Ca5CAs2 (space group C2/m); r²SCAN; formation energy per atom -0.8 eV/atom
tetragonal Al3Zn5Cu2Ni8Ta2 (space group #123); r²SCAN; shear modulus 65 GPa; elastic modulus 172 GPa